Calculations on Sr₃Pd₂Zn₉ in Immm with r2SCAN yield a ρλ along the worst axis of 22.9 ×10⁻¹⁶ Ω m².